Calculations on a defect pair of substitutional B on the Ga site and interstitial H in hexagonal gallium(III) nitride (charge +1, Cs symmetry, local vibrational mode: the 12th highest of 13, in a phonon gap) with r2SCAN meta-GGA (remark: its lab check passed, but had no case like this) yield an isotope shift of the harmonic wavenumber (¹⁰B in place of ¹¹B at the defect's B) of 3.7 cm-1.
With r2SCAN meta-GGA, we obtain for substitutional Be on the Al site in α-aluminum oxide (charge +1, C1 but nearly C3 symmetry, local vibrational mode: the 2nd highest of 2) (remark: its lab check passed, but had no case like this; may lie within the host's longitudinal optical band) an isotope shift of the harmonic wavenumber (¹⁸O in place of ¹⁶O at an O 1.60 Å from the defect's Be) of -5.8 cm-1.
Calculations on a defect pair of substitutional P on the C site and interstitial N in 4H-silicon carbide (4H polytype, charge 0, C1 symmetry, local vibrational mode: the highest of 2 found about its light atoms, an asymmetric C-N-Si stretch) with r2SCAN meta-GGA yield an isotope shift of the harmonic wavenumber (¹⁵N in place of ¹⁴N at the defect's N) of -28.1 cm-1 and an isotope shift of the harmonic wavenumber (¹³C in place of ¹²C at a C 1.43 Å from the defect's N) of -13.0 cm-1.
Calculations on a defect pair of substitutional N on the O site and interstitial H in ferroelectric orthorhombic hafnia (charge -2, at a 4-fold site of O, C1 symmetry, local vibrational mode: the 2nd highest of 3) with r2SCAN meta-GGA yield an isotope shift of the harmonic wavenumber (D in place of the defect's H) of -358.2 cm-1 and a harmonic H/D wavenumber ratio (D in place of the defect's H) of 1.380.
Calculations on a defect pair of substitutional N on the Se site and substitutional Ta on the W site in 2H-tungsten diselenide (2H polytype, at the measured lattice, charge -1, Cs symmetry, local vibrational mode: the 3rd highest of 4) with r2SCAN meta-GGA yield an isotope shift of the harmonic wavenumber (¹⁵N in place of ¹⁴N at the defect's N) of -18.1 cm-1.
Calculations on interstitial H next to interstitial H in beta-Ga2O3 (C2/m) (charge 0, Cs symmetry, local vibrational mode: the 2nd highest of 4, mainly a rattling of the whole H2 molecule) with r2SCAN meta-GGA (remark: the structure may be metastable in r2SCAN) yield an isotope shift of the harmonic wavenumber (D in place of H at both of the defect's H) of -307.1 cm-1 and a harmonic H/D wavenumber ratio (D in place of H at both of the defect's H) of 1.368.
Calculations on a defect pair of a substitutional Ga atom and a substitutional N atom in diamond cubic silicon (charge 0, C3v symmetry, local vibrational mode: the only one, 2-fold degenerate) with r2SCAN meta-GGA yield an isotope shift of the harmonic wavenumber (¹⁵N in place of ¹⁴N at the defect's N) of -15.9 cm-1.
Calculations on a defect pair of substitutional C on the Si site and substitutional Hf on the Si site in beta-silicon nitride (charge -2, C1 symmetry, local vibrational mode: the highest of 2, mainly a stretch of N-C) with r2SCAN meta-GGA yield an isotope shift of the harmonic wavenumber (¹³C in place of ¹²C at the defect's C) of -34.3 cm-1 and an isotope shift of the harmonic wavenumber (¹⁵N in place of ¹⁴N at an N 1.31 Å from the defect's C) of -17.6 cm-1.
Calculations on interstitial H in 2H-tungsten disulphide (2H polytype, at the measured lattice, charge +1, D3h symmetry, local vibrational mode: the highest of 3, 2-fold degenerate) with r2SCAN meta-GGA yield an isotope shift of the harmonic wavenumber (D in place of the defect's H) of -461.3 cm-1 and a harmonic H/D wavenumber ratio (D in place of the defect's H) of 1.411.
Calculations on a defect pair of substitutional N on the S site and substitutional Ta on the Mo site in 2H-molybdenum disulphide (P6₃/mmc, no. 194) (2H polytype, at the measured lattice, charge 0, Cs symmetry, local vibrational mode: the 3rd highest of 4) with r2SCAN meta-GGA yield an isotope shift of the harmonic wavenumber (¹⁵N in place of ¹⁴N at the defect's N) of -16.8 cm-1.
Calculations on a defect pair of substitutional Si on the In site and the In vacancy in zinc-blende indium(III) phosphide (charge -2, Cs symmetry, local vibrational mode: the 6th highest of 6 found about its light atoms, in a phonon gap) with r2SCAN meta-GGA (remark: its lab check passed, but had no case like this; further local modes may be missing) yield an isotope shift of the harmonic wavenumber (³⁰Si in place of ²⁸Si at the defect's Si) of -1.9 cm-1.
Calculations on a defect pair of a N-on-O antisite defect and a N-on-O antisite defect in sinoite (disilicon dinitride oxide) (charge +2, C1 but nearly Cs symmetry, local vibrational mode: the highest of 2, mainly a stretch of N-N) with r2SCAN meta-GGA (remark: its lab check passed, but had no case like this) yield an isotope shift of the harmonic wavenumber (¹⁵N in place of ¹⁴N at both of the defect's N) of -46.5 cm-1.
Calculations on a defect pair of substitutional C on the Si site and substitutional Ga on the Si site in alpha-quartz silicon dioxide (charge -1, C1 symmetry, local vibrational mode: the 4th highest of 5, in a phonon gap) with r2SCAN meta-GGA (remark: its lab check passed, but had no case like this) yield an isotope shift of the harmonic wavenumber (¹³C in place of ¹²C at the defect's C) of -6.6 cm-1.
With r2SCAN meta-GGA, we obtain for interstitial C in diamond-cubic germanium (at the measured lattice, charge +1, C2v symmetry, local vibrational mode: the 2nd highest of 2) an isotope shift of the harmonic wavenumber (¹³C in place of ¹²C at the defect's C) of -26.4 cm-1.
With r2SCAN meta-GGA, we obtain for a vacancy of Hf next to interstitial H in HfZrO4 (Pc) (polar orthorhombic phase, Hf and Zr in alternate (001) planes, charge -3, C1 symmetry, local vibrational mode: the 2nd highest of 2, a bend or wag of H across its bond to O) an isotope shift of the harmonic wavenumber (¹⁸O in place of ¹⁶O at an O 0.97 Å from the defect's H) of -5.4 cm-1.
With r2SCAN meta-GGA, we obtain for a defect pair of substitutional Y on the Hf site and interstitial H in zircon-type hafnium orthosilicate (charge 0, C1 symmetry, local vibrational mode: the 4th highest of 4, a bend or wag of H across its bond to O, in a phonon gap) (remark: its lab check passed, but had no case like this) an isotope shift of the harmonic wavenumber (¹⁸O in place of ¹⁶O at an O 0.99 Å from the defect's H) of -14.0 cm-1.
With r2SCAN meta-GGA, we obtain for a defect pair of substitutional Cu on the Zn site and interstitial H in wurtzite zinc(II) oxide (charge +1, Cs symmetry, local vibrational mode: the 3rd highest of 4, a bend or wag of H across its bond to O) an isotope shift of the harmonic wavenumber (¹⁸O in place of ¹⁶O at an O 0.97 Å from the defect's H) of -3.7 cm-1.
Calculations on N on O's site next to a vacancy of In in bixbyite In2O3 (Ia-3) (charge +4, C1 symmetry, local vibrational mode: the 5th highest of 6 found about its light atoms, mostly of atoms other than the defect's N) with r2SCAN meta-GGA (remark: its lab check passed, but had no case like this; further local modes may be missing) yield an isotope shift of the harmonic wavenumber (¹⁵N in place of ¹⁴N at the defect's N) of -2.7 cm-1 and an isotope shift of the harmonic wavenumber (¹⁸O in place of ¹⁶O at an O 1.30 Å from the defect's N) of -20.0 cm-1.